Compound	Space group	Case	Theory	Conduction band minimum below the vacuum level [eV]
ordered In0.8Ga0.2As0.4Sb0.6	No. 44	(100)-oriented surface, 8.9 Å film	mTASK	3.37
BaS3	No. 41	(100)-oriented surface, 6.8 Å film	HSE06	2.83